monoclinic HfO2 (P21/c), Mg on Hf's site next to Sn on Hf's site, charge -1, spin 1/2, about C1 symmetry, nucleus: O with 1 Hf at 2.17 Å, 1 Mg at 2.17 Å and 1 Sn at 2.21 Å, with the most spin by r2SCAN on HSE06 geometries (remark: this charge is never the stable one; in a test radical the isotropic part was over 25% off the all-electron value) -> isotropic part of the ¹⁷O hyperfine tensor -88.2 MHz, anisotropic ¹⁷O hyperfine coupling constant b (A∥ = a + 2b) -115 MHz
alpha-Al2O3 (R-3c), Rh on Al's site, charge +2, spin 1, about C1 symmetry, nucleus: O with 1 Rh at 1.84 Å and 3 Al at 1.93 to 2.11 Å, 1.84 Å from the atom with the most spin by HSE06 hybrid DFT -> isotropic part of the ¹⁷O hyperfine tensor -13.0 MHz, anisotropic ¹⁷O hyperfine coupling constant b (A∥ = a + 2b) -13.6 MHz, oxygen-17 quadrupole coupling constant (QCC) -3.34 MHz, asymmetry of the EFG tensor 0.25, spin-up minus spin-down electron count in the atom's Voronoi cell 0.305 electrons, spin-up minus spin-down s occupation in the atom's PAW sphere 0.005 electrons
baddeleyite (zirconium oxide), technetium incorporated on the zirconium sublattice, charge -1, spin 1, about C1 symmetry, nucleus: O with 1 Tc at 2.00 Å and 2 Zr at 2.06 to 2.10 Å, 2.0 Å from the atom with the most spin by HSE06 hybrid DFT -> isotropic part of the ¹⁷O hyperfine tensor -1.21 MHz, anisotropic ¹⁷O hyperfine coupling constant b (A∥ = a + 2b) -3.21 MHz, oxygen-17 quadrupole coupling constant (QCC) -2.33 MHz, asymmetry of the EFG tensor 0.53, spin-up minus spin-down electron count in the atom's Voronoi cell 0.068 electrons, spin-up minus spin-down p occupation in the atom's PAW sphere 0.030 electrons